DFT results

Nb2SeS3 (Cm) / rVV10 (remark: doubtful: the cell and its end members may not have kept one structure) / mixing energy relative to NbSe2 and NbS2 in the R3m structure -1.827 meV per atom